Simulation summary

With PBEsol, we obtain for the (10-11) surface of Ag-Cu-Al compound Ag2CuAl2 (R-3m) (4.9 Å film) a work function of 4.38 eV.
With rev-vdW-DF2, we obtain for a free-standing 2D crystal of mercury thallium fluoride (HgTlF6) (P-1) (1 layer) a work function of 8.97 eV.
Calculations on the (10-10) surface of Ta-Nb compound Ta4Nb5 (P-3m1) (16.1 Å film) with r2SCAN+SOC yield a work function of 3.84 eV.
With optPBE-vdW, we obtain for the (101) surface of scandium niobium silicide (Sc2NbSi2) (P4/mbm) (13.0 Å film) a work function of 3.84 eV.